DFT results

Task: estimate the DFT-PBEsol result for the TiGeSi (100) surface in #15 (4.2 Å film).
Answer: workfunction 4.4 eV

Task: estimate the DFT-r2SCAN result for the Ca2N (10-11) surface in #166 (9.1 Å film).
Answer: DOS within ~0.2 eV of EF 0.348 states/eV per atom

Q: What does DFT-PBEsol give for Sb substituting for Si in 3R-CaSi2 in R-3m (under -1.2% of biaxial strain in the (0001) plane, 3.12% Sb)?
A: The unit-cell parameter a is 3.764 angstrom, the c-axis length is 15.82 angstrom, the average distance from the dopant site to its 3 nearest neighbors is 2.586 angstrom and the change in average atomic volume is 0.522 %.

Q: What does PW91 give for the (110) surface of HfPtSi in F-43m (8.6 Å film) (remark: doubtful: the gap is so narrow that the bands may be crossed or inverted)?
A: The calculated lowest direct bandgap is 0.255 eV.

Task: estimate the MACE-MPA-0 (machine-learned potential) result for CaMn2Se4 in #227 (remark: not the ground state).
Answer: cell volume per atom 25 Å³ per atom

Task: estimate the PBEsol+D3(BJ) result for a sheet of InS in P63/mmc (3 layers).
Answer: electron affinity χ 4.9 eV

Q: What does DFT-PBE give for the InAlSb2 (11-20) surface in #160 (6.8 Å film)?
A: The mean distance to the closest neighbouring atom is 2.735 angstrom, the film thickness t from the outermost nuclear positions is 5.255 angstrom and the minimum interatomic distance is 2.679 angstrom.

Task: estimate the DFT-PBEsol result for the (100) surface of PbCaH4 in Pmn21 (5.4 Å film).
Answer: calculated lowest direct bandgap 1.048 eV

Task: estimate the DFT-PBEsol result for a (110) slab of CdS (about 10 Å thick).
Answer: electron affinity χ 4.4 eV

Q: What does PET-OMat-S (machine-learned potential) give for Ti3MoN2 in #44?
A: The E_form is -1.1 eV atom⁻¹.

Q: What does PET-OMat-S (machine-learned potential) give for the In2AlNP2 (11-20) surface in #156 (7.7 Å film)?
A: The surface energy per unit area is 0.6 J/m².

Task: estimate the DFT-PBE result for NbSiC2 in #186.
Answer: DOS within ~0.4 eV of EF 0.410 states/eV per atom

Task: estimate the DFT-PBE result for MnFe3Co4P4 in Pm (remark: doubtful: it includes the strain energy of another functional's geometry).
Answer: mixing energy relative to MnCoP and FeCoP in the Pnma structure 2.852 meV per atom

Q: What does DFT-PBEsol give for As_Ge (site 1 of 2) in Si8C5Ge3 in #81 (1 in 6)?
A: The unit-cell parameter a is 4.835 angstrom, the c-axis length is 9.353 angstrom, the average distance from the dopant site to its 4 nearest neighbors is 2.337 angstrom and the change in average atomic volume is -0.350 %.

Q: What does BLYP give for the (010) surface of Ta2WMoN4 in Cm (6.1 Å film)?
A: The electron affinity χ is 3.2 eV.

Q: What does DFT (LDA) give for a 2D sheet of Sn2GeS2Se4 in #8 (1 layer)?
A: The orientationally averaged effective hole mass (harmonic average) is 0.367 m_e.

Q: What does DFT-r2SCAN give for the HfZrN2 (010) surface in #12 (6.4 Å film)?
A: The DOS within ~0.2 eV of EF is 0.531 states/eV per atom.

Task: estimate the DFT-r2SCAN result for the (11-20) surface of wurtzite MgSe in P63mc (10.6 Å film).
Answer: electron affinity χ 3.0 eV

Task: estimate the DFT-PBE result for TiNbO4 in #119.
Answer: maximum atom-resolved spin moment 0.472 μ_B

Task: estimate the LAK result for WMo3Te4SSe3 in #6 (remark: doubtful: it includes the strain energy of another functional's geometry).
Answer: E_form -0.4 eV atom⁻¹

Task: estimate the DFT-PBEsol result for Ti2SnGeO8 in Immm.
Answer: relative permittivity εr (electronic contribution, averaged over directions) 5.879 and n∞ (orientational average) 2.425

Task: estimate the HSEsol result for a sheet of BiVC2 (remark: doubtful).
Answer: ionization potential 6.3 eV

Task: estimate the DFT-PBE result for a (001) film of MnTe2 (about 8 Å thick, with Cr for the outermost Mn).
Answer: mean distance to the closest neighbouring atom 2.628 angstrom, vertical distance between the top and bottom atoms 5.780 angstrom and nearest-neighbour separation between a substitutional atom and the host film 2.597 angstrom

Task: estimate the DFT-r2SCAN result for Mg_Li (site 1 of 2) in Li2TaNbO6 in #146 (1 in 8) (remark: doubtful).
Answer: net μ_spin per cell 0.001 μ_B and maximum atom-resolved spin moment 0.000 μ_B